DFT results

Formula & Case & Method & Remark & Saturation coverage (until sites run out or further molecules gain over 1.1 eV less than the first) [molecules per nm²] \\
\hline
a-HfO2 slab with 6.7 surface OH per nm² & inhibitor layer of (3-aminopropyl)triethoxysilane (bound by APTES + H* → SiC7H18NO2* + C2H6O), 1.19 nm² supercell & rev-vdW-DF2//r2SCAN+rVV10 & r2SCAN+rVV10 missed its lab check on layers' densities and losses; one patch of a glass that a learned potential made & 1.7 \\